compound; space group; functional; Vzz at the Ca nucleus [×10²¹ V/m²]; quadrupole asymmetry parameter for calcium; Ca quadrupolar coupling magnitude [MHz]; position of the highest-frequency peak in the calcium NQR spectrum [MHz]
monoclinic CaZn₂Br₆·6H₂O; C2/m, #12; r2SCAN+rVV10; 0.95; 0.28; 0.942; 0.200